According to r²SCAN, a Ga atom (bonded to 4 O at 1.83 to 1.91 Å) in low-density a-InGaZnO4 (ρ = 4.75 g/cm³) (defect-free, quenched sample 7) (remark: such values missed their lab check; a learned potential made the glass) has a ⁷¹Ga NMR quadrupolar coupling parameter C_Q of 18.0 MHz and a ηQ of 0.67.